DFT (PBE) predicts that Cu2HgSnS4 [Pmn21] has a total-energy difference E − E_I-42m of 4.62 meV per atom.
PET-OMat-S (machine-learned potential) gives AgAuSn2 [P-3m1] a Hill shear modulus of 13.96 GPa, an aggregate Young's modulus Y (VRH) of 39.01 GPa, a single-crystal elastic constant C11 of 73.50 GPa, a single-crystal elastic constant C12 of 61.16 GPa, a single-crystal elastic constant C13 of 44.82 GPa and a single-crystal elastic constant C33 of 128.9 GPa.
DFT-LDA gives MoVS4 [P-6m2] (+1% biaxial strain in the (0001) plane) a DOS within ~0.2 eV of EF of 0.481 states/eV per atom, a spin polarization P close to the Fermi level of -20.48 % and a maximum site-projected spin moment of 0.356 μ_B.
LAK predicts that C1 Nb2 O1 [P-6m2, hexagonal] (+4.5% shear, axes [11-20] and [1-100]) has a DOS within ~0.2 eV of EF of 0.075 states/eV per atom.